DFT results

| formula | symmetry | system | theory | remark | result |
|---|---|---|---|---|---|
| Ti3W3Si4 | Amm2, No. 38 | - | HISS | - | calculated band gap 0.0 eV |
| Sn5Si2C | Cmm2 | - | DFT-PBEsol | - | formation energy 0.4 eV per atom |
| TiTa3 | Immm, No. 71 | at 8 GPa | PET-OMAD-S (machine-learned potential) | - | volume 16 Å³ per atom |
| Ca4H6BrCl | C2/m, No. 12 | +1.5% biaxial strain in the (010) plane | DFT-PBEsol | - | volume 14 Å³ per atom |
| Ta9Sn2Pb | C2/m, No. 12 | -3.6% biaxial strain in the (100) plane, other dimensions held | HSE03+SOC | - | calculated band gap 0.0 eV |
| In3Al2P4Sb | Imm2, No. 44 | - | DFT-PBEsol | without LO-TO splitting | highest zone-center phonon 401 cm⁻¹ |
| InGaPSb | R3m, No. 160 | +1.2% uniaxial strain along [0001] | r²SCAN+rVV10 | - | volume 27 Å³ per atom |
| LuCoPO | P4/nmm | -1.5% biaxial strain in the (001) plane | r²SCAN+rVV10 | - | volume 13 Å³ per atom |
| HfTaW4 | Cmmm | - | optB88-vdW | - | volume 17 Å³ per atom |
| SrLu2S2H4 | I4/mmm, No. 139 | - | r²SCAN+D3(BJ)-ATM | - | formation energy -1.3 eV per atom |
| orthorhombic Cu3Ge | - | +0.75% biaxial strain in the (001) plane | DFT-r2SCAN | - | density of states within about 0.2 eV of the Fermi level 0.259 states/eV per atom; energy relative to the unstrained cell 0.673 meV/atom; mean in-plane stress, positive in tension 1.296 GPa |
| Bi2VSbO8 | I-4, No. 82 | - | DFT-r2SCAN | - | hole mass (harmonic mean over directions) 1.264 m_e; highest zone-centre vibration of the computed cell 794.1 cm⁻¹ |
| ZnSnPAs | R3m, No. 160 | - | DFT-r2SCAN | - | volume 24 Å³ per atom |
| ordered Mg0.5Hg0.5S | R3m, No. 160 | - | DD-r²SCANH | - | calculated smallest direct gap 1.964 eV |
| Ag3P11 | Cm, No. 8 | - | DFT-PBEsol | without LO-TO splitting | highest zone-center phonon 480 cm⁻¹ |
| WHfMo2S8 | P-6m2, No. 187 | - | HSE06+D3(BJ) | - | volume 18 Å³ per atom |
| K2LaAgI6 | P-3m1, No. 164 | - | DFT-PBEsol | - | lowest optical phonon at the zone centre (negative if imaginary) -30.93 cm⁻¹; mean electronic relative permittivity 4.071; long-wavelength refractive index (mean over directions) 2.018; birefringence (extraordinary less ordinary index) 0.044 |
| CoPdSi2 | Pmc2_1, No. 26 | - | DFT-PBEsol | - | volume 13 Å³ per atom |
| K2HgTe | Fm-3m | - | LMBJ | - | hole mass (harmonic mean over directions) 0.673 m_e |
| PbOsF6 | R-3, No. 148 | - | DFT-PBEsol | - | density 6.291 g/cm³; mean distance to the nearest neighbour 2.009 Å; lattice constant a 5.506 Å; lattice constant c 15.43 Å; mean distance from the Os site to its 6 nearest neighbours 1.945 Å |
| Ba2LaTaO6 | C2/m | -2% biaxial strain in the (001) plane | DFT-PBEsol | without LO-TO splitting | highest zone-center phonon 782 cm⁻¹ |
| Co3MgC | Pm-3m, No. 221 | on the lattice of Co3ZnC | HSEsol | - | density of states within about 0.2 eV of the Fermi level 0.450 states/eV per atom; spin polarisation near the Fermi level 6.77 %; largest spin moment on one atom 1.219 μB |
| LaAuSe2 | C2/m, No. 12 | -2% biaxial strain in the (001) plane | M05-2X | - | calculated smallest direct gap 4.433 eV |
| AgIn3Ga2S4Se4 | P-4 | - | DFT-HSE06 | - | volume 26 Å³ per atom |